According to DFT-HSE06, Mg(NH3)2Cl2 [C2/m] has a calculated E_g of 6.37 eV.